Simulation summary

* Σ17(334)[1-10] symmetric tilt interface in a bicrystal of fcc Ag: r²SCAN (remark: a lower structure may exist; may depend on the cell's size) shortest silver-silver distance 2.72 Å